Computed values

| Formula | Space group | Theory | Remark | Result |
|---|---|---|---|---|
| iridium(111) [Fm-3m] grown on cadmium sulfide (111)A [F-43m] | - | r²SCAN+rVV10 | - | shortest interatomic distance across the interface 2.24 angstrom; interface dipole barrier -0.0413 eV |
| Hf4Ta2AlC5 | P63/mmc | r2SCAN meta-GGA | - | elastic shear modulus 172 GPa; modulus of elasticity 409 GPa |
| In0.3125Al0.6875N–aluminum nitride heterointerface, (0001) orientation, at the in-plane lattice constant of GaN | - | HSE06+SOC | - | CBO (AlN − In0.3125Al0.6875N) 1.62 eV; computed energy gap of AlN 5.08 eV |
| aluminum(100) [Fm-3m] grown on calcium stannate (010) [Pnma] | - | r²SCAN+rVV10 | this method failed a lab check: work of separation | work of separation W_sep 2.33 J/m² |
| LaRuSiO | P4/nmm | DFT (PBEsol) | - | elastic shear modulus 47 GPa; modulus of elasticity 123 GPa |
| orthorhombic CuLaO3 | #57 | r²SCAN+U | - | net magnetization 0.00 μ_B/atom |
| barium titanate (010) [Amm2] on top of indium phosphide (110) [F-43m] | - | r²SCAN+rVV10 with HSE06 band edges | - | VBO (BaTiO3 − InP) -3.12 eV; CBO (BaTiO3 − InP) -0.989 eV |
| gallium arsenide (110) [F-43m] on top of palladium diselenide (001) [Pbca] | - | r²SCAN+rVV10 with HSE06 band edges | - | VBO (GaAs − PdSe2) 0.118 eV |